First-principles data

* wurtzite ZnSe in P63mc, Ta substituting for Zn, 12.5% Ta: WC total magnetization of the cell 2.966 μB, largest single-site spin moment (m$_{max}$) 1.548 μB